DFT results

[rev-vdW-DF2] reaction Ru(tmm)(CO)3* → Ru(tmm)(CO)2* + CO* on Ru(10-15) precovered with 8.9 O per nm², 1.69 nm² cell, tmm: trimethylenemethane (remark: this method missed its lab check on clean surfaces' barriers; the layer has a lower arrangement that the search missed; the barrier may be far too high, as the path may not begin at the reactant's lowest pose; the layer rearranges into a higher form than its reference, and a lower one may exist; the search may have missed a lower arrangement of the layer; the clean surface's value is doubtful): ΔΔE_TS (covered − clean, each vs. gas phase) = 2.21 eV
[optB88-vdW//rev-vdW-DF2] dissociation of adsorbed NH3 into adsorbed NH2 and H on Ir(211) with 1.6 preadsorbed Cp ligands per nm², supercell area of 1.82 nm² (remark: the same calculation in rev-vdW-DF2 missed its lab check on clean surfaces' barriers; the clean surface's cell may differ in width): ΔΔE_TS (covered − clean, each vs. gas phase) = 0.29 eV